DFT results

H-terminated Si(100)-(2×1), one H per dimer atom, etch step I(g) → I (on its neighbour Si and a further Si), with the surface's Si-Si parted (the first reaction of I• near the Si-Si back bond of (*Si)2(*SiH)SiI), periodic surface cell, 1.18 nm² in area / r2SCAN+rVV10 / bond length of the newly formed Si–I bond in the product state 3.07 angstrom